Task: estimate the vdW-DF result for CoNiSn (P3m1, no. 156).
Answer: average DOS within approximately ±0.2 eV of the Fermi level 0.861 states/eV per atom, spin polarization near the Fermi level -23.62 % and maximum spin magnetic moment on a single atom 0.646 Bohr magnetons

Task: estimate the DFT (PBEsol) result for a two-dimensional structure of Ga₂Se₂Te.
Answer: average DOS within approximately ±0.2 eV of the Fermi level 0.263 states/eV per atom

Task: estimate the LDA (VWN) result for TaSn₂S₆ (P-3m1, no. 164).
Answer: average DOS within approximately ±0.2 eV of the Fermi level 0.244 states/eV per atom

Task: estimate the DFT (PBE) result for IrAgGa₆ (P-6m2, no. 187) (pressurized to 6 GPa).
Answer: average DOS within approximately ±0.2 eV of the Fermi level 0.382 states/eV per atom

Task: estimate the DFT (PBE) result for LiAgMn₂O₄ (P2/m, no. 10) (in the LiAgNi₂O₄ lattice).
Answer: average DOS within approximately ±0.2 eV of the Fermi level 0.503 states/eV per atom, spin polarization near the Fermi level 17.96 % and maximum spin magnetic moment on a single atom 3.977 Bohr magnetons

Q: What does r2SCAN+D3(BJ) give for Mg3AsBi (Cmme)?
A: The average DOS within approximately ±0.2 eV of the Fermi level is 0.235 states/eV per atom.

Task: estimate the PBE+D3 result for CdCu (P4mm).
Answer: average DOS within approximately ±0.2 eV of the Fermi level 0.285 states/eV per atom

Task: estimate the DFT (r2SCAN) result for NbWS₃Se (P3m1, no. 156).
Answer: average DOS within approximately ±0.2 eV of the Fermi level 0.431 states/eV per atom

Task: estimate the DFT (PBE) result for BaHf₃O₆ (P4/mmm, no. 123) (in the BaTi₃O₆ lattice).
Answer: average DOS within approximately ±0.2 eV of the Fermi level 0.457 states/eV per atom

Task: estimate the r2SCAN+SOC result for LuNbSi₂ (Pmc2₁, no. 26) (in the ScNbSi₂ lattice).
Answer: average DOS within approximately ±0.2 eV of the Fermi level 0.214 states/eV per atom

Q: What does revTPSS give for SnCd₄STe₄ (R3m, no. 160)?
A: The average DOS within approximately ±0.2 eV of the Fermi level is 0.212 states/eV per atom.

Task: estimate the DFT (PBEsol) result for a sheet of MgC12.
Answer: average DOS within approximately ±0.2 eV of the Fermi level 0.071 states/eV per atom

Q: What does DFT (PBE) give for PbSn (R-3m) (+3% biaxial strain in the (10-10) plane, other dimensions held)?
A: The average DOS within approximately ±0.2 eV of the Fermi level is 0.574 states/eV per atom, the avg. Fermi velocity v_F is 11.95 10⁵ m/s and the average in-plane stress (tensile positive) is 2.165 GPa.

Q: What does DFT (LDA) give for ZrSnSe₄ (P-4m2, no. 115) (pressurized to 3 GPa)?
A: The average DOS within approximately ±0.2 eV of the Fermi level is 0.191 states/eV per atom.

Task: estimate the DFT (PBE) result for ZrMoRuAu (F-43m, no. 216) (pressurized to 2 GPa).
Answer: average DOS within approximately ±0.2 eV of the Fermi level 1.276 states/eV per atom and avg. Fermi velocity v_F 2.146 10⁵ m/s

Task: estimate the DFT (PBEsol) result for CoZnOS (P3m1, no. 156) (+2.4% (0001) biaxial strain, out-of-plane dimension fixed).
Answer: average DOS within approximately ±0.2 eV of the Fermi level 0.656 states/eV per atom, avg. Fermi velocity v_F 1.222 10⁵ m/s, spin polarization near the Fermi level -93.03 %, maximum spin magnetic moment on a single atom 2.455 Bohr magnetons, energy relative to the unstrained structure 9.678 meV per atom and average in-plane stress (tensile positive) 4.377 GPa